Computed values

crystal, symmetry, system, functional, volume [Å³ per atom]
ZnGa2SiN4, I-42m, -, PBEsol+D3(BJ), 10.8
C2N2, "Pbca, orthorhombic", at 2 GPa, r2SCAN+D3(BJ)-ATM, 13.9
Cu2MnSiSe4, "I-42m, tetragonal", -, HSE06, 22.1
Sc2Sn, "P6_3/mmc, hexagonal", -, WC, 22.0